First-principles data

* α-cristobalite SiO2(101) with 4.9 single silanols per nm², surface O atom (bonded to H and Si, and to Al of the adsorbate; donating an H bond to O; level with the adsorbate-free surface's top heavy atom) beside intact adsorbed Al(OMe)3, coverage 0.61 per nm²: HSE06 ΔSCF on r2SCAN+rVV10 geometries (remark: its lab check passed, but had no case like this) oxygen 1s ionisation energy referred to the adsorbate-free surface's vacuum level after calibration against a single measured line 540.01 eV, O 1s binding energy shift relative to the substrate peak 2.06 eV